First-principles data

- ScAuSi (F-43m, no. 216): r2SCAN mass density 7.68 g/cc, formation energy with respect to competing phases 67 meV per atom, cohesive energy of the solid 4.78 eV per atom
- Sc2InN (P63/mmc, no. 194): r2SCAN mass density 5.30 g/cc, formation energy with respect to competing phases 40 meV per atom, cohesive energy of the solid 5.14 eV per atom, Fermi-level density of states 0.54 per eV per atom
- Bi9Te (C2/m, no. 12), without spin polarization: r2SCAN+rVV10 mass density 9.45 g/cc, cohesive energy of the solid 2.57 eV per atom, Fermi-level density of states 0.128 per eV per atom
- ordered BeTe0.8Se0.2 (R3m, no. 160): r2SCAN+rVV10 mass density 4.94 g/cc, formation energy with respect to competing phases 28 meV per atom, cohesive energy of the solid 3.74 eV per atom
- GaAsO4 (Cmmm, no. 65): r2SCAN mass density 6.06 g/cc, formation energy with respect to competing phases 34 meV per atom, cohesive energy of the solid 4.46 eV per atom [lab value: GaAsO4 (hexagonal, P3121): density 4.2 g/cm³]
- Ag4Pd4Au2Po4Te7 (R-3m, no. 166): r2SCAN+rVV10 mass density 9.70 g/cc, formation energy with respect to competing phases 87 meV per atom, cohesive energy of the solid 3.24 eV per atom, Fermi-level density of states 0.57 per eV per atom
- Bi2S3 (R-3m, no. 166): r2SCAN+D4 mass density 6.47 g/cc, formation energy with respect to competing phases 32 meV per atom [lab value: Bi2S3 (bismuthinite, Pnma): density 6.78 g/cm³]
- Hf3Ti2SnB8 (P3m1, no. 156): PBEsol mass density 9.25 g/cc, formation energy with respect to competing phases 21 meV per atom, Fermi-level density of states 0.15 per eV per atom
- GeS (R-3m, no. 166): r2SCAN+rVV10 mass density 4.09 g/cc, formation energy with respect to competing phases 28 meV per atom, cohesive energy of the solid 3.83 eV per atom [lab value: GeS (Pnma): cohesive energy 715 kJ/mol (heats of formation); GeS (amorphous): density 3.31 g/cm³ (red-brown form, specific gravity)]
- Ti4Nb2GaAlH2 (C2, no. 5): r2SCAN mass density 5.74 g/cc, formation energy with respect to competing phases 32 meV per atom, cohesive energy of the solid 4.66 eV per atom, Fermi-level density of states 0.68 per eV per atom
- Sc5S4Cl2 (P3m1, no. 156): r2SCAN mass density 3.30 g/cc, formation energy with respect to competing phases 17 meV per atom, cohesive energy of the solid 5.29 eV per atom, Fermi-level density of states 0.63 per eV per atom
- L12 TiZn3 (Pm-3m, no. 221): r2SCAN mass density 6.95 g/cc, formation energy with respect to competing phases 1 meV per atom, cohesive energy of the solid 2.50 eV per atom, Fermi-level density of states 0.62 per eV per atom